Calculated properties

Q: What does rev-vdW-DF2 give for solid Zn2(C5Me5)2 (molecular crystal, space group P-1, 2 formula units per primitive cell)?
A: The mean Zn-C bond length is 2.290 Å, the mean Zn-Zn bond length is 2.291 Å, the shortest intermolecular C-H contact is 2.68 Å, the shortest intermolecular H-H contact is 2.17 Å, the shortest intermolecular C-C contact is 3.61 Å and the shortest intermolecular Zn-C contact is 3.54 Å.